surface step CH3C(CH)CHC(CH3)CH2O* + O* → CH3C(C)CHC(CH3)CH2O* + OH* on the (0001) face of ruthenium by harmonic transition-state theory on rev-vdW-DF2 (remark: this method missed its lab check on barriers) => log10 of the forward rate constant in s⁻¹ at 200 °C, per site at unit coverages -0.8, log10 of the forward rate constant in s⁻¹ at 300 °C, per site at unit coverages 1.7, log10 of the forward rate constant in s⁻¹ at 400 °C, per site at unit coverages 3.5, log10 of the reverse rate coefficient in s⁻¹ per surface site at 300 °C, for unit coverages of the reacting species 4.2
the reaction CH3CH2OH* → CH2CH2OH* + H* on Mo(110) by harmonic transition-state theory on rev-vdW-DF2 (remark: this method missed its lab check on barriers) => log10 of the forward rate coefficient in s⁻¹ at 200 °C 7.0, log10 of the forward rate coefficient in s⁻¹ at 300 °C 7.9, log10 of the forward rate coefficient in s⁻¹ at 400 °C 8.5, log10 of the reverse rate coefficient in s⁻¹ per surface site at 300 °C, for unit coverages of the reacting species 3.0, common logarithm of the reaction probability per molecule striking the surface from the gas at 300 °C -1.1